Calculated properties

barium strontium hafnium oxide BaSrHf2O6 (space group #121), (1 0 0) slab, film 5.8 angstroms in thickness by SevenNet-0 (machine-learned potential) => surface energy 0.93 J/m2
SnP2O7 (space group #2), N_O (site 5 of 7), 1 of 28 replaced by PBE => lattice constant a 5.142 Å, lattice constant b 6.927 Å, lattice constant c 8.582 Å, mean distance from the doped site to its nearest neighbour 1.625 Å, change in volume per atom 0.211 %
indium aluminum gallium oxide InAl2GaO6 (space group #146), V_Ga (q = 0), 40-atom supercell by PBE => net spin moment of the cell 3 μB, largest spin moment on one atom 0.364 μB
Ga2SeS (space group #160), atomically thin sheet, 4-layer-thick film by LDA (remark: doubtful) => electron affinity 4.88 eV
CaIn2 intermetallic (space group #194), (11-20) slab, film 4.9 angstroms in thickness by PBEsol (remark: doubtful) => density of states within about 0.2 eV of the Fermi level 0.789 states/eV per atom
TiGePTe2 (space group #160), atomically thin sheet, 3-layer-thick film by r²SCAN+D3(BJ)-ATM => cleavage energy 0.36 J/m2
scandium indium nitride ScInN2 (space group #123) by PBE => density 6.317 g/cm³, mean distance to the nearest neighbour 2.301 Å, mean distance from Sc to its 6 nearest neighbours 2.311 Å, mean distance from In to its 6 nearest neighbours 2.311 Å
CaIn (space group I4/mmm) by PET-OMat-S (machine-learned potential) => volume 28.7 Å³/atom
Ge3CSi12 (space group Pm) by GFN1-xTB (tight binding) => density of states within about 0.4 eV of the Fermi level 0.100 states/eV per atom, energy of mixing from GeSi3 and CSi3 in the R3m structure 9.450 meV/atom
indium aluminum arsenide In3Al2As5 (space group #160), V_Al (q = 0) (site 2 of 2), 40-atom supercell, referenced to the pure elements by MACE-MPA-0+D3(BJ) (machine-learned potential) => formation energy 2.59 eV
In4Ga2Al2Sb5As3 (space group #6) by LDA => formation energy -0.13 eV/atom
platinum palladium silicide PtPdSi2 (space group #26), (0 1 0) slab, film 12.2 angstroms in thickness by LDA (remark: doubtful: it includes the strain energy of another functional's geometry) => surface energy 2.49 J/m2